Simulation summary

According to r²SCAN+rVV10, AlCdSbTe in R3m, no. 160 has a LTC in the direction of easiest heat flow at 300 K from the phonon Boltzmann equation at the r2SCAN level of 9.03 W m-1 K-1.
According to r²SCAN+rVV10, Zn3In2Te6 in C2 (temperature: 300) has a LTC in the direction of easiest heat flow at 300 K from the phonon Boltzmann equation at the r2SCAN level of 4.00 W m-1 K-1, a Tr(κ_L)/3 of the isotopically pure material at 300 K (BTE, r2SCAN functional) of 3.81 W m-1 K-1, a 4ph scattering rate Γ_4ph normalised by the total rate for heat-carrying modes at 300 K (BTE with r2SCAN force constants) of 10.9 %, a Λ at κ_cum/κ_L = 0.5 (r2SCAN phonon BTE, 300 K) of 87.3 nm, a κ_lat along the a axis at 300 K from the phonon Boltzmann equation in r2SCAN of 3.90 W m-1 K-1 and a BTE-calculated b-direction phonon thermal conductivity κ_ph at 300 K in r2SCAN of 3.58 W m-1 K-1.